Calculated properties

Task: estimate the DFT (PBEsol) result for Y₂TaNbO₈ (space group P1).
Answer: average distance between Ta and its 7 nearest neighbours 2.056 Å